Simulation summary

crystal; space group; method; formation energy [eV atom⁻¹]
CaUAs2; R-3m; r2SCAN; -1.3